Task: estimate the mBEEF result for a neutral As-on-In antisite (site 2 of 2) in In2Al2PAs3 in P3m1 (32-atom cell, from the pure elements).
Answer: formation energy 1.64 eV

Q: What does GAM give for a neutral S vacancy in a sheet of Ni1 S1 Te1 (36 atoms per supercell, pure elements as reference) (remark: doubtful: it includes the strain energy of another functional's geometry)?
A: The formation energy is -0.96 eV.

Q: What does DFT-HSE06 give for a neutral Hf vacancy (11-fold site) in Hf6 Ni1 Se2 in P31m, trigonal (27 atoms per supercell, pure elements as reference) (remark: doubtful: it includes the strain energy of another functional's geometry)?
A: The formation energy is 1.57 eV.

Task: estimate the DFT-HSE06 result for a neutral Co vacancy in Al1 Co1 Ni1 Ru1 in I-4m2, tetragonal (32 atoms per supercell, pure elements as reference) (remark: doubtful: it includes the strain energy of another functional's geometry).
Answer: formation energy 2.01 eV

Q: What does SevenNet-0 (machine-learned potential) give for a neutral Ta vacancy (site 2 of 3) in Ta5Ru6Pt in C2/m (24-atom cell, from the pure elements)?
A: The formation energy is 1.89 eV.

Task: estimate the r2SCAN+rVV10 result for a neutral Ta antisite on the Ga site in Co1 Ga1 Ru1 Ta1 in F-43m, cubic (32 atoms per supercell, pure elements as reference) (remark: doubtful: it includes the strain energy of another functional's geometry).
Answer: formation energy 0.58 eV

Task: estimate the DFT-PBEsol result for a neutral Ge vacancy (site 2 of 3) in C1 Ge5 Si6 in C222, orthorhombic (24 atoms per supercell, pure elements as reference).
Answer: formation energy 2.84 eV

Task: estimate the DFT-r2SCAN result for a neutral As antisite on the Al site (site 2 of 2) in Al2 As4 B1 In1 in R3m, rhombohedral (32 atoms per supercell, pure elements as reference) (remark: doubtful).
Answer: formation energy 2.59 eV